Formula, System, Method, Remark, Result
O vacancy plus N close to the interface between amorphous HfO2 and a MoS2 monolayer, 1.1 Å into the a-HfO2 from interface 1, r2SCAN+rVV10, one site in one model; the same calculation in HSE06 missed its lab check, transition level above valence band of monolayer MoS2 (+1/0) 1.64 eV; transition level above valence band of monolayer MoS2 (+1/-1) 1.67 eV; transition level above valence band of monolayer MoS2 (0/-1) 1.70 eV
near-interfacial H_i defect in the a-SiO2/single-layer MoS2 heterostructure, "monolayer MoS2, 0.4 Å from interface 1, O CN = 1 at q = +1, S CN = 1 at q = -1", HISS, one site in one model; the same calculation in HSE06 missed its lab check, transition level above valence band of monolayer MoS2 (0/-1) 1.88 eV
an O vacancy with 2 N in place of 2 O beside it near the interface of amorphous Al2O3 on monolayer MoS2, 1.5 Å into the amorphous Al2O3 from interface 1, TASK, one site in one model; includes a wider rearrangement of the stack; the same calculation in HSE06 missed its lab check, transition level above valence band of monolayer MoS2 (+1/0) 1.16 eV